Simulation summary

crystal & system & theory & remark & result \\
\hline
interstitial Ga near the interface of amorphous SiO2 on amorphous InGaZnO4 (model 2) & 0.5 Å into the amorphous InGaZnO4 from interface 2, bonded to 5 O at charge +3, bonded to 1 In + 3 O at charge +1, Fermi level at the VBM of amorphous InGaZnO4, against α-Ga & DFT-HSE06 & one site in one model; includes a wider rearrangement of the stack; the defect moves or rebonds away from this site; not converged with the cell's size; a hybrid's energy for a metal is a doubtful reference; not checked against measurements & defect formation energy in charge state +2 -4.43 eV \\
CH2C(CH)N adsorbed on Co/Si-terminated CoSi2(110) & - & rev-vdW-DF2 & this method missed its lab check & formation energy relative to CH4(g), NH3(g) and H2(g) 2.50 eV \\
Rh adatom on O-precovered Rh(211) (15.0 O/nm²) & 1.07 nm² cell & r²SCAN+rVV10//rev-vdW-DF2 & the same calculation in rev-vdW-DF2 missed its lab check on clean surfaces; the surface itself rearranges; the layer rearranges into a higher form than its reference, and a lower one may exist; the search may have missed a lower arrangement of the layer; the slab's lower magnetic state isn't used & formation energy with respect to Rh(s) 0.20 eV; E_ads − E_ads(clean surface), positive if weaker -0.19 eV \\
single oxygen vacancy near the interface between (100)-oriented orthorhombic HfO2 and the amorphous Al2O3 beneath it & 5.9 Å into the orthorhombic HfO2 from interface 1, at a site bonded to 3 Hf, Fermi level at the VBM of orthorhombic HfO2, against O2 molecules & DFT-HSE06 & one site in one model; the defect moves or rebonds away from this site; not checked against measurements & defect formation energy in charge state +2 -2.91 eV \\
SiH3SiH2 adsorbed on Mo(110) precovered with 2.3 (Cp) per nm² & 1.75 nm² cell & RPBE//rev-vdW-DF2 & the same calculation in rev-vdW-DF2 missed its lab check on clean surfaces; an adsorbate has partly split; an adsorbed state may be short-lived & reaction energy of formation from gaseous SiH4 and gaseous H2 -2.09 eV \\
I-precovered (5.6 atoms/nm²) Si termination of tetragonal WSi2(112) with one H adatom added & 1.24 nm² cell & rev-vdW-DF2 & this method missed its lab check on clean surfaces; the surface itself rearranges; the layer has a lower arrangement that the search missed; may include a further rebuilding of the surface & E_form (ref. H2(g)) -0.24 eV; E_ads − E_ads(clean surface), positive if weaker 0.33 eV \\
CCCHCC adsorbed on the I-precovered (3.3 nm⁻²), Al/Co-terminated CoAl(110) surface & 0.91 nm² cell & optB88-vdW//rev-vdW-DF2 & the same calculation in rev-vdW-DF2 missed its lab check on clean surfaces & reaction energy of formation from gaseous CH4 and gaseous H2 7.84 eV; E_ads − E_ads(clean surface), positive if weaker 0.79 eV \\
Al-terminated Ni2Al3(10-11) surface with adsorbed Al(CH3CH(CH2)CH3)Cl & - & RPBE//rev-vdW-DF2 & the same calculation in rev-vdW-DF2 missed its lab check & ΔE_form (ref. Al(s), CH4(g), HCl(g), H2(g)) 1.48 eV \\
SiHI2 adsorbed on Si-terminated C54-TiSi2(111) precovered with 4.4 CH3CH(CH3)O per nm² & 1.36 nm² cell & RPBE//rev-vdW-DF2 & the same calculation in rev-vdW-DF2 missed its lab check on clean surfaces; the surface itself rearranges; the layer rearranges into a higher form than its reference, and a lower one may exist; the layer has a lower arrangement that the search missed; the search may have missed a lower arrangement of the layer & formation energy relative to HI(g), SiH4(g) and H2(g) 1.50 eV; E_ads − E_ads(clean surface), positive if weaker 2.97 eV \\
COOH on Ir(111) in the presence of preadsorbed EtCp (1.9 ligands/nm²) & 1.61 nm² cell & optB88-vdW//rev-vdW-DF2 & the same calculation in rev-vdW-DF2 missed its lab check on clean surfaces & formation energy relative to H2O(g), CH4(g) and H2(g) 0.96 eV \\
cyclo[CH(SiCl)CHCHCHCH] adsorbed on Sc/Si-terminated ScSi(010) (axes c < a < b) & - & optB88-vdW//rev-vdW-DF2 & the same calculation in rev-vdW-DF2 missed its lab check; some starts fell apart, so it may be short-lived & formation energy referenced to gas-phase HCl, SiH4, CH4 and H2 3.97 eV \\
Al(CH3)2 adsorbed on the CH3-precovered (8.6 nm⁻²), Al/Sc-terminated Al3Sc(111) surface & 1.16 nm² cell & RPBE//rev-vdW-DF2 & the same calculation in rev-vdW-DF2 missed its lab check on clean surfaces & formation energy relative to Al(s), CH4(g) and H2(g) 2.51 eV; E_ads − E_ads(clean surface), positive if weaker 1.60 eV \\
O interstitial at the SiO2/Si0.75Ge0.25(001) interface (Si0.75Ge0.25 strained to Si) & 3.7 Å into the amorphous SiO2 from interface 2, bonded to 1 O + 1 Si at charge 0, bonded to 2 Si at charge -2, Fermi level at the VBM of Si0.75Ge0.25, against O2 molecules & DFT-r2SCAN & one site in one model; the defect moves or rebonds away from this site; not checked against measurements & defect formation energy in charge state -2 1.18 eV \\
Ga on Al's site near the interface of Al2O3 on GaN(0001) & 4.9 Å into the amorphous Al2O3 from interface 2, the N face, (000-1), of GaN against Al2O3, at a site bonded to 5 O, Fermi level at the VBM of GaN, against α-Ga and fcc Al & DFT-r2SCAN & one site in one model; includes a wider rearrangement of the stack; not converged with the cell's size; not checked against measurements & defect formation energy in charge state -2 10.36 eV \\
CH2OH adsorbed on Ru(0001) already carrying 5.9 O adatoms per square nanometre & 1.02 nm² cell & optB88-vdW//rev-vdW-DF2 & the same calculation in rev-vdW-DF2 missed its lab check on clean surfaces & formation energy relative to CH4(g), H2O(g) and H2(g) 0.93 eV; E_ads − E_ads(clean surface), positive if weaker 0.11 eV \\
near-interface H_i at the GaN(0001)/Al2SiO5 interface & 5.1 Å into the GaN from interface 2, the N face, (000-1), of GaN against Al2SiO5, bonded to 1 N at charge +1, bonded to 3 Ga at charge -1, Fermi level at the VBM of GaN, against H2 molecules & DFT-r2SCAN & one site in one model; not checked against measurements & defect formation energy in charge state +1 -0.80 eV; defect formation energy in charge state 0 2.91 eV; defect formation energy in charge state -1 4.36 eV \\
Zr(MeCp)2 adsorbed on Al-terminated D023-ZrAl3(110) & - & RPBE//rev-vdW-DF2 & the same calculation in rev-vdW-DF2 missed its lab check & formation energy relative to Zr(s), CH4(g) and H2(g) 12.74 eV \\
N_O centre near the interface of Al2O3-capped Al0.25Ga0.75N(0001) & 1.0 Å into the amorphous Al2O3 from interface 1, the Ga face, (0001), of Al0.25Ga0.75N against Al2O3, at a site bonded to 2 Al + 1 Ga, Fermi level at the VBM of Al0.25Ga0.75N, against N2 molecules and O2 molecules & DFT-HSE06 & one site in one model; not converged with the cell's size; not checked against measurements & defect formation energy in charge state +1 3.83 eV \\
SiF2I–MoSi2(110) adsorption system (tetragonal substrate, molybdenum/silicon surface termination) & - & optB88-vdW//rev-vdW-DF2 & the same calculation in rev-vdW-DF2 missed its lab check & formation energy referenced to gas-phase HF, SiH4, HI and H2 -5.24 eV \\
SiCl3 adsorbed on Si-terminated PtSi(011) (axes b < a < c) precovered with 10.1 Pt per nm² & 1.58 nm² cell & rev-vdW-DF2 & this method missed its lab check on clean surfaces; an adsorbed state may be short-lived & formation energy relative to HCl(g), SiH4(g) and H2(g) -4.54 eV; E_ads − E_ads(clean surface), positive if weaker -1.05 eV \\
SiHCl2 on N(CH3)2-covered, Si-terminated TaSi2(10-12) (N(CH3)2 coverage 3.9 nm⁻²) & 1.53 nm² cell & optB88-vdW//rev-vdW-DF2 & the same calculation in rev-vdW-DF2 missed its lab check on clean surfaces; the layer rearranges into a higher form than its reference, and a lower one may exist & formation energy relative to HCl(g), SiH4(g) and H2(g) -1.81 eV \\
P_In near the interface of pseudomorphic In0.5Ga0.5As on InP(001) & 3.8 Å into the InP from interface 1, at a site bonded to 4 P, Fermi level at the VBM of In0.5Ga0.5As, against black P and tetragonal In & DFT-r2SCAN & one site in one model; not checked against measurements & defect formation energy in charge state +2 2.21 eV; defect formation energy in charge state +1 2.41 eV; defect formation energy in charge state 0 2.76 eV; defect formation energy in charge state -1 3.73 eV \\
an O vacancy near the interface of amorphous La2O3 on amorphous HfO2 & 4.9 Å into the amorphous La2O3 from interface 1, at a site bonded to 4 La, Fermi level at the VBM of amorphous La2O3, against O2 molecules & DFT-r2SCAN & one site in one model; the defect moves or rebonds away from this site; not converged with the cell's size; a lower structure may be missing; not checked against measurements & defect formation energy in charge state +2 0.40 eV \\
MoHCp2 adsorbed on Si-terminated Mo5Si3(110) & - & RPBE//rev-vdW-DF2 & the same calculation in rev-vdW-DF2 missed its lab check & formation energy relative to Mo(s), CH4(g) and H2(g) 12.86 eV \\